Calculated properties

LiSc(IO3)4 (P-1)
functional: r2SCAN+rVV10
m*e (∥ layers): 1.4 m0
electron effective mass for density of states calculations: 1.2 m0
effective density of states for electrons at T = 300 K: 3.2e+19 cm^-3
energy separation to the next conduction band: 0.49 eV
hole effective mass mp*: 3.1 m0
in-plane effective mass of holes: 3.3 m0

HgTe (Pnma)
functional: r2SCAN+rVV10
m*e (∥ layers): 0.12 m0
electron effective mass for density of states calculations: 0.33 m0
effective density of states for electrons at T = 300 K: 4.7e+18 cm^-3
energy separation to the next conduction band: 0.16 eV
hole effective mass mp*: 0.19 m0
in-plane effective mass of holes: 0.13 m0
expt.: HgTe (F-43m): hole mass = 0.5 m_e

C6H24Ba2N2NiO24 (P-1)
functional: r2SCAN+U+rVV10
m*e (∥ layers): 30 m0
electron effective mass for density of states calculations: 13 m0
effective density of states for electrons at T = 300 K: 1.2e+21 cm^-3
spacing of the two lowest conduction bands in the spin channel of the CBM: 0.10 eV
separation between Ec↑ and Ec↓: 0.00 eV
hole effective mass mp*: 15 m0

UH2Br2 (C2/m)
functional: r2SCAN+rVV10
m*e (∥ layers): 3.3 m0
electron effective mass for density of states calculations: 6.0 m0
effective density of states for electrons at T = 300 K: 3.6e+20 cm^-3
spacing of the two lowest conduction bands in the spin channel of the CBM: 0.14 eV
separation between Ec↑ and Ec↓: 0.71 eV
hole effective mass mp*: 2.9 m0

monoclinic BiAuO2 (P21/m)
functional: r²SCAN
m*e (∥ layers): 0.53 m0
electron effective mass for density of states calculations: 0.39 m0
effective density of states for electrons at T = 300 K: 6.1e+18 cm^-3
energy separation to the next conduction band: 1.27 eV
hole effective mass mp*: 1.0 m0
in-plane effective mass of holes: 0.78 m0

monoclinic NpGeI6 (C2/m)
functional: r2SCAN+rVV10
m*e (∥ layers): 2.4 m0
electron effective mass for density of states calculations: 4.2 m0
effective density of states for electrons at T = 300 K: 2.1e+20 cm^-3
spacing of the two lowest conduction bands in the spin channel of the CBM: 0.10 eV
hole effective mass mp*: 0.86 m0
in-plane effective mass of holes: 0.64 m0

monoclinic CrSbBr6 (C2)
functional: r2SCAN+U+rVV10
m*e (∥ layers): 9.1 m0
electron effective mass for density of states calculations: 8.0 m0
effective density of states for electrons at T = 300 K: 5.7e+20 cm^-3
spacing of the two lowest conduction bands in the spin channel of the CBM: 0.01 eV
hole effective mass mp*: 2.7 m0
in-plane effective mass of holes: 2.5 m0

monoclinic CrPSe4 (C2/m)
functional: r2SCAN+rVV10
m*e (∥ layers): 0.49 m0
electron effective mass for density of states calculations: 0.74 m0
effective density of states for electrons at T = 300 K: 1.6e+19 cm^-3
spacing of the two lowest conduction bands in the spin channel of the CBM: 0.12 eV
hole effective mass mp*: 1.2 m0
in-plane effective mass of holes: 0.82 m0

monoclinic DyErCl6 (C2)
functional: r2SCAN+rVV10
m*e (∥ layers): 1.2 m0
electron effective mass for density of states calculations: 1.8 m0
effective density of states for electrons at T = 300 K: 5.9e+19 cm^-3
energy separation to the next conduction band: 0.08 eV
hole effective mass mp*: 2.0 m0
in-plane effective mass of holes: 5.0 m0

struvite-type RbMgPO4·6H2O
functional: r2SCAN+rVV10
m*e (∥ layers): 0.50 m0
electron effective mass for density of states calculations: 0.50 m0
effective density of states for electrons at T = 300 K: 8.8e+18 cm^-3
energy separation to the next conduction band: 1.13 eV
hole effective mass mp*: 20 m0
in-plane effective mass of holes: 47 m0

monoclinic C14H12CdN4O5S2 (C2/c)
functional: r2SCAN+rVV10
m*e (∥ layers): 13 m0
electron effective mass for density of states calculations: 11 m0
effective density of states for electrons at T = 300 K: 8.5e+20 cm^-3
energy separation to the next conduction band: 0.00 eV
hole effective mass mp*: 20 m0
in-plane effective mass of holes: 13 m0

monoclinic AgSe2Cl (P21/c)
functional: r2SCAN+rVV10
m*e (∥ layers): 1.1 m0
electron effective mass for density of states calculations: 0.95 m0
effective density of states for electrons at T = 300 K: 2.3e+19 cm^-3
energy separation to the next conduction band: 0.03 eV
hole effective mass mp*: 2.0 m0
in-plane effective mass of holes: 1.8 m0

monoclinic indium(II) telluride (InTe) (C2/m)
functional: r2SCAN+rVV10
m*e (∥ layers): 0.14 m0
electron effective mass for density of states calculations: 0.14 m0
effective density of states for electrons at T = 300 K: 1.4e+18 cm^-3
energy separation to the next conduction band: 1.50 eV
hole effective mass mp*: 0.25 m0
in-plane effective mass of holes: 0.21 m0
expt.: InTe (tetragonal, I4/mcm): hole mass = 0.26 m_e

monoclinic Er(OH)2Cl (P21/m)
functional: r2SCAN+rVV10
m*e (∥ layers): 1.1 m0
electron effective mass for density of states calculations: 1.0 m0
effective density of states for electrons at T = 300 K: 2.6e+19 cm^-3
energy separation to the next conduction band: 0.75 eV
hole effective mass mp*: 1.5 m0
in-plane effective mass of holes: 1.2 m0

monoclinic CrNpCl6 (C2/m)
functional: r2SCAN+U+rVV10
m*e (∥ layers): 0.30 m0
electron effective mass for density of states calculations: 1.8 m0
effective density of states for electrons at T = 300 K: 6.1e+19 cm^-3
spacing of the two lowest conduction bands in the spin channel of the CBM: 0.57 eV
separation between Ec↑ and Ec↓: 1.83 eV
hole effective mass mp*: 0.68 m0

MgMn5Br12 (C2/m)
functional: r2SCAN+U+rVV10
m*e (∥ layers): 1.1 m0
electron effective mass for density of states calculations: 3.6 m0
effective density of states for electrons at T = 300 K: 1.7e+20 cm^-3
spacing of the two lowest conduction bands in the spin channel of the CBM: 0.03 eV
separation between Ec↑ and Ec↓: 0.22 eV
hole effective mass mp*: 2.3 m0

C3HF6KO4S2 (C2/c)
functional: r2SCAN+rVV10
m*e (∥ layers): 1.9 m0
electron effective mass for density of states calculations: 3.0 m0
effective density of states for electrons at T = 300 K: 1.3e+20 cm^-3
energy separation to the next conduction band: 0.00 eV
in-plane effective mass of holes: 41 m0
hole density-of-states effective mass: 20 m0

orthorhombic Hf2Se3S (Pmn21)
functional: r2SCAN+rVV10
m*e (∥ layers): 0.47 m0
electron effective mass for density of states calculations: 2.3 m0
effective density of states for electrons at T = 300 K: 8.6e+19 cm^-3
energy separation to the next conduction band: 0.00 eV
hole effective mass mp*: 0.39 m0
in-plane effective mass of holes: 0.28 m0

Tl2Fe(SeO3)2 (C2/m)
functional: r2SCAN+U+rVV10
m*e (∥ layers): 0.55 m0
electron effective mass for density of states calculations: 0.81 m0
effective density of states for electrons at T = 300 K: 1.8e+19 cm^-3
spacing of the two lowest conduction bands in the spin channel of the CBM: 1.27 eV
hole effective mass mp*: 18 m0
in-plane effective mass of holes: 13 m0

monoclinic C4H3AgN2O (P21/c)
functional: r2SCAN+rVV10
m*e (∥ layers): 1.8 m0
electron effective mass for density of states calculations: 4.3 m0
effective density of states for electrons at T = 300 K: 2.2e+20 cm^-3
energy separation to the next conduction band: 0.00 eV
hole effective mass mp*: 1.8 m0
in-plane effective mass of holes: 1.4 m0

monoclinic C14H18MgO6 (P21/c)
functional: r2SCAN+rVV10
m*e (∥ layers): 5.6 m0
electron effective mass for density of states calculations: 9.7 m0
effective density of states for electrons at T = 300 K: 7.5e+20 cm^-3
energy separation to the next conduction band: 0.00 eV
hole effective mass mp*: 4.3 m0
in-plane effective mass of holes: 2.9 m0

monoclinic NpTe2Br2 (C2/m)
functional: r2SCAN+rVV10
m*e (∥ layers): 2.0 m0
electron effective mass for density of states calculations: 2.3 m0
effective density of states for electrons at T = 300 K: 8.7e+19 cm^-3
spacing of the two lowest conduction bands in the spin channel of the CBM: 0.59 eV
hole effective mass mp*: 2.7 m0
in-plane effective mass of holes: 4.2 m0

monoclinic BaTe2F10 (C2/c)
functional: r2SCAN+rVV10
m*e (∥ layers): 1.2 m0
electron effective mass for density of states calculations: 2.2 m0
effective density of states for electrons at T = 300 K: 8e+19 cm^-3
energy separation to the next conduction band: 0.19 eV
hole effective mass mp*: 3.4 m0
in-plane effective mass of holes: 4.1 m0

monoclinic Cu3CdCl8 (C2/m)
functional: r2SCAN+rVV10
m*e (∥ layers): 2.2 m0
electron effective mass for density of states calculations: 10 m0
effective density of states for electrons at T = 300 K: 8e+20 cm^-3
spacing of the two lowest conduction bands in the spin channel of the CBM: 0.00 eV
hole effective mass mp*: 2.5 m0
in-plane effective mass of holes: 1.7 m0

C9H9NNaO7PS (P-1)
functional: r2SCAN+rVV10
m*e (∥ layers): 12 m0
electron effective mass for density of states calculations: 4.8 m0
effective density of states for electrons at T = 300 K: 2.6e+20 cm^-3
energy separation to the next conduction band: 0.23 eV
hole effective mass mp*: 2.7 m0
in-plane effective mass of holes: 1.9 m0

monoclinic TlNpI6 (C2/m)
functional: r2SCAN+rVV10
m*e (∥ layers): 4.0 m0
electron effective mass for density of states calculations: 3.6 m0
effective density of states for electrons at T = 300 K: 1.7e+20 cm^-3
spacing of the two lowest conduction bands in the spin channel of the CBM: 0.10 eV
hole effective mass mp*: 1.2 m0
in-plane effective mass of holes: 1.0 m0

orthorhombic ScI2Br (Immm)
functional: r2SCAN+rVV10
m*e (∥ layers): 0.70 m0
electron effective mass for density of states calculations: 2.0 m0
effective density of states for electrons at T = 300 K: 7.1e+19 cm^-3
energy separation to the next conduction band: 0.35 eV
hole effective mass mp*: 0.89 m0
in-plane effective mass of holes: 0.89 m0

monoclinic NaTaOCl4 (C2)
functional: r2SCAN+rVV10
m*e (∥ layers): 1.0 m0
electron effective mass for density of states calculations: 2.7 m0
effective density of states for electrons at T = 300 K: 1.1e+20 cm^-3
energy separation to the next conduction band: 0.15 eV
hole effective mass mp*: 3.2 m0
in-plane effective mass of holes: 2.3 m0

orthorhombic Na(H2)(SH) (Pmc21)
functional: r2SCAN+rVV10
m*e (∥ layers): 0.45 m0
electron effective mass for density of states calculations: 1.1 m0
effective density of states for electrons at T = 300 K: 3e+19 cm^-3
energy separation to the next conduction band: 1.42 eV
hole effective mass mp*: 1.5 m0
in-plane effective mass of holes: 1.0 m0

triclinic Ag2AsCl5 (P1)
functional: r2SCAN+rVV10
m*e (∥ layers): 1.1 m0
electron effective mass for density of states calculations: 2.0 m0
effective density of states for electrons at T = 300 K: 7e+19 cm^-3
energy separation to the next conduction band: 0.09 eV
hole effective mass mp*: 1.2 m0
in-plane effective mass of holes: 0.77 m0

triclinic PbMgGe2Cl8 (P-1)
functional: r2SCAN+rVV10
m*e (∥ layers): 1.3 m0
electron effective mass for density of states calculations: 1.7 m0
effective density of states for electrons at T = 300 K: 5.7e+19 cm^-3
energy separation to the next conduction band: 0.17 eV
hole effective mass mp*: 2.2 m0
in-plane effective mass of holes: 2.8 m0

orthorhombic indium(I) fluoride (InF) (Pbcm)
functional: r2SCAN+rVV10
m*e (∥ layers): 0.27 m0
electron effective mass for density of states calculations: 0.99 m0
effective density of states for electrons at T = 300 K: 2.5e+19 cm^-3
energy separation to the next conduction band: 0.00 eV
hole effective mass mp*: 0.36 m0
in-plane effective mass of holes: 0.26 m0